## U2SbAsSe2 (space group P-4m2), periodic 1/1 multilayer
DFT (LDA) results
average DOS within approximately ±0.4 eV of the Fermi level: 1.953 states/eV per atom
spin polarization P close to the Fermi level: 78.59 %
largest local magnetic moment (spin contribution): 2.078 μB

## Sc3Ru2Fe (space group P4/mmm)
DFT-r2SCAN results
average DOS within approximately ±0.4 eV of the Fermi level: 0.755 states/eV per atom
spin polarization P close to the Fermi level: -43.65 %
largest local magnetic moment (spin contribution): 2.466 μB

## Au2In2Bi (space group P3m1)
DFT-r2SCAN results
average DOS within approximately ±0.4 eV of the Fermi level: 0.402 states/eV per atom

## FeCo4ZnGa2 (space group P4/mmm)
DFT-r2SCAN results
remark: doubtful
VRH shear modulus G: 81.57 GPa
VRH-averaged elastic modulus E: 210.6 GPa
single-crystal elastic constant C11: 319.4 GPa
single-crystal elastic constant C12: 47.25 GPa
single-crystal elastic constant C13: 142.7 GPa
single-crystal elastic constant C33: 207.2 GPa

## LaYCo2Bi4 (space group P4mm), periodic 1/1 multilayer
EV93 results
total magnetic moment per atom: 0.25 Bohr magnetons per atom

## Rh3Co (space group Pm-3m)
RPA@PBEsol results
remark: doubtful: it includes the strain energy of another functional's geometry
ΔH_f: 0.01 eV/atom

## BaGaBi (space group P3m1)
DFT-r2SCAN results
ΔH_f: -0.74 eV/atom

## Ta2Nb2FePt (space group Cmme), periodic 1/1 multilayer
DFT-PBEsol results
calculated band-gap energy: 0.00 eV

## WPd2Cd (space group R-3m)
DFT-PBEsol results
calculated band-gap energy: 0.00 eV

## ScAgCuGa (space group F-43m)
RPA@r2SCAN results
ΔH_f: -0.31 eV/atom

## LaFeGe (space group P4/nmm)
DFT-PBEsol results
elastic Debye temperature θ_D: 271.5 K

## LiHg2InSe2S2 (space group P-4), periodic 2/2 multilayer
DFT-HSE06 results
calculated band-gap energy: 1.53 eV

## InSH (space group Pm)
PET-OMAD-S+D3(BJ) (machine-learned potential) results
remark: doubtful: it relaxed to a cell whose proportions differ from the given one's by over 8%
ΔH_f: -0.37 eV/atom

## Sr2AlInBi4 (space group Pmma), periodic 2/2 multilayer
DFT-HSE06 results
calculated band-gap energy: 0.00 eV

## Pd3Pt3Cu4 (space group P2/m), 1 + 1 superlattice
EAM (force field) results
mean atomic volume: 13.7 Å3/atom

## L12 ZrIr3 (space group Pm-3m)
DFT-PBEsol results
ΔH_f: -0.75 eV/atom

## Ru3As2 (space group P-3m1)
PET-OMAD-S (machine-learned potential) results
ΔH_f: -0.03 eV/atom

## Ir4GaSn2Pb (space group P-6m2), 2 + 2 superlattice
SCAN+rVV10 results
average DOS within approximately ±0.4 eV of the Fermi level: 0.485 states/eV per atom

## ScAlN2 (space group Pmc2_1)
HSE06+BSE results
median optical excitation energy: 6.716 eV

## Cr3Ge (space group Pm-3n)
DFT-HSE06 results
ΔH_f: 0.69 eV/atom

## Er2BiSe (space group R-3m)
DFT-PBEsol results
remark: doubtful
average DOS within approximately ±0.4 eV of the Fermi level: 2.969 states/eV per atom

## NbRu2Al (space group P4/mmm)
DFT-PBEsol results
average DOS within approximately ±0.4 eV of the Fermi level: 0.222 states/eV per atom

## Ag2AlGaS4 (space group P3m1), periodic 2/2 multilayer
PET-OMat-S (machine-learned potential) results
mean atomic volume: 19.1 Å3/atom

## Li2PbPH (space group Cmcm)
DFT-PBEsol results
mean atomic volume: 15.3 Å3/atom